When Rh$_{5}$Fe (P4/mmm, No. 123) is calculated with r²SCAN-L (remark: not the ground state; doubtful: it includes the strain energy of another functional's geometry), the formation energy is 0.02 eV atom⁻¹.
When Ba$_{2}$BiNbO$_{6}$ (C2/m, No. 12) is calculated with SevenNet-0+D3(BJ) (machine-learned potential), the formation energy is -2.55 eV atom⁻¹.